Computed values

LDA+U run on Li₂TaNbO₆ (R3̄) finished: computed lowest direct band-gap energy E_dir = 2.912 eV
LDA (VWN) run on CsCl-type CsBr finished: computed lowest direct band-gap energy E_dir = 3.883 eV [experiment: band gap 7.18 eV]